Ta4W2Re2O23(0001) surface in R32; r²SCAN+rVV10; surface energy: 0.24 J/m^2
Sr4NiPd3B4N4 in P-42m; r²SCAN; modulus of rigidity: 58 GPa; Young modulus: 148 GPa